Simulation summary

formula	system	theory	remark	harmonic wavenumber (intensity-weighted mean) [cm-1]	anharmonic wavenumber (Morse estimate) [cm-1]	harmonic wavenumber with D in place of H [cm-1]
α-cristobalite SiO₂(101) surface with 4.9 single silanol groups per nm²	band of the antisymmetric C-H stretch of CH3 bonded to N (the higher in wavenumber of 2 such; 5 modes per cell) at the reacting site after the step Hf-O-H* + Hf(NMe2)4 → Hf-O-Hf(NMe2)3* + HNMe2 (earlier: HfCl4 binds at O-H and loses Cl as HCl, then H2O replaces the grafted group's Cl with OH, releasing HCl (three times)), 1.6 nm² cell	r2SCAN+rVV10	such values missed their lab check in r2SCAN+rVV10; the product may have lower forms	3067	2937	2269